According to r²SCAN, Cd on Ga's site next to F on N's site in wurtzite GaN (P63mc) (charge +1, Cs symmetry, atom: the defect's F, with 3 Ga and 1 Cd as neighbours) has an on-site force constant along the stiffest axis (all other atoms fixed) of 5.74 eV/Å², an on-site force constant along the intermediate principal axis (all other atoms fixed) of 5.32 eV/Å² and a self-force constant along the softest principal axis with the rest of the lattice frozen of 4.45 eV/Å².
At the r²SCAN level, the C_O–Mg_Hf center in ferroelectric orthorhombic HfO2 (charge +1, at a 3-fold site of O, C1 symmetry, atom: the defect's C, with 2 O, 1 Mg and 1 Hf as neighbours) shows an on-site force constant along the stiffest axis (all other atoms fixed) of 38.2 eV/Å², an on-site force constant along the intermediate principal axis (all other atoms fixed) of 23.0 eV/Å² and a self-force constant along the softest principal axis with the rest of the lattice frozen of 9.79 eV/Å².